With r2SCAN meta-GGA, we obtain for Cu3Au3Ga (P63/m, hexagonal) a modulus of rigidity of 24.1 GPa, a Young's modulus (Y) of 68.5 GPa, a Poisson's ratio σ of 0.42, a calculated density of 13.7 g/cm³, a bulk modulus B of 145 GPa and a universal anisotropic index of 0.59.
With r2SCAN meta-GGA, we obtain for WPt (Pmma, orthorhombic) a modulus of rigidity of 159 GPa, a Young's modulus (Y) of 410 GPa, a Poisson's ratio σ of 0.29, a calculated density of 20.6 g/cm³, a bulk modulus B of 321 GPa and a universal anisotropic index of 0.23.
With r2SCAN meta-GGA, we obtain for Nb10Ge7 (P-31m, trigonal) a modulus of rigidity of 96.5 GPa, a Young's modulus (Y) of 247 GPa, a Poisson's ratio σ of 0.28, a calculated density of 8.39 g/cm³, a bulk modulus B of 186 GPa and a universal anisotropic index of 0.23.
Calculations on Lu2Ni3B6 (Cmmm, orthorhombic) with r2SCAN meta-GGA yield a modulus of rigidity of 151 GPa, a Young's modulus (Y) of 364 GPa, a Poisson's ratio σ of 0.20, a calculated density of 8.87 g/cm³, a bulk modulus B of 204 GPa and a universal anisotropic index of 0.05.
With r2SCAN meta-GGA, we obtain for Ta4BS5 (C2/m, monoclinic) a modulus of rigidity of 65.5 GPa, a Young's modulus (Y) of 159 GPa, a Poisson's ratio σ of 0.22, a calculated density of 8.46 g/cm³, a bulk modulus B of 90.4 GPa and a universal anisotropic index of 0.54.
With r2SCAN meta-GGA, we obtain for Ba2AuZn3Ga4 (P-4m2, tetragonal) a modulus of rigidity of 27.4 GPa, a Young's modulus (Y) of 70.4 GPa, a Poisson's ratio σ of 0.29, a calculated density of 7.08 g/cm³, a bulk modulus B of 55.0 GPa and a universal anisotropic index of 0.49.
Calculations on Hf3RhZn2 (P4/mmm, tetragonal) with r2SCAN meta-GGA yield a modulus of rigidity of 47.8 GPa, a Young's modulus (Y) of 129 GPa, a Poisson's ratio σ of 0.35, a calculated density of 12.2 g/cm³, a bulk modulus B of 143 GPa and a universal anisotropic index of 0.87.
With r2SCAN meta-GGA, we obtain for Ca2Ga2Al (C2/m) a modulus of rigidity of 34.2 GPa, a Young's modulus (Y) of 83.6 GPa, a Poisson's ratio σ of 0.22, a calculated density of 3.51 g/cm³, a bulk modulus B of 50.1 GPa and a universal anisotropic index of 0.37.